Simulation summary

HSE06 hybrid DFT gives Bi1 In1 La2 O7 [Imma, No. 74] a calculated lowest direct bandgap of 2.15 eV and a bandgap calculated with spin–orbit coupling (SOC) of 2.18 eV.
r2SCAN meta-GGA predicts that SrTi3O7 [P21/m] has a hole self-trapping energy of 0.64 eV and a depth of the in-gap state of the self-trapped hole of 1.82 eV.
r2SCAN meta-GGA gives Al17 Ba7 Cu1 Se32 [P1, No. 1] a V/N of 29 Å³ per atom.
r2SCAN+rVV10 predicts that RhPt2 [P-3m1] has a formation energy per atom of 0.0 eV/atom.
RPA on RPBE's orbitals, for r2SCAN+rVV10's lowest face gives B3 C1 K2 N2 Sr1 [C2, No. 5] a surface formation energy calculated within the random-phase approximation (RPA) of 0.25 J m⁻².
r2SCAN+rVV10 gives Ag1 S14 Zr7 [P-3, No. 147] a V/N of 23 Å³ per atom.
r2SCAN+rVV10 predicts that PbCd2Te4 [I-42m] has a ρ of 6.33 g cm⁻³, an energy above the convex hull of competing phases of 156 meV per atom, an E_coh of 2.53 eV/atom and a N(EF) of 0.20 per eV per atom.
r2SCAN+U gives Mg10 O12 V1 [C2, No. 5] a ρ of 3.67 g cm⁻³ and an energy above the convex hull of competing phases of 40 meV per atom.
HSE06+D3 predicts that Se1 Te2 Y2 [R-3m, No. 166] has a calculated electronic band gap of 1.0 eV.
r2SCAN meta-GGA gives alpha-zinc molybdate an ion-clamped dielectric constant (r²SCAN) of 3.55.
derived from HSE06, and from the study of doping limits (r2SCAN+rVV10, against HSE06's band edges) gives As1 I6 Sb1 [R3, No. 146] a Fermi energy range ΔEF between the two doping limits of 0.92 eV.
r2SCAN+D4 predicts that CH [P-3m1, No. 164] has a magnetic moment of 0.0 Bohr magnetons per atom.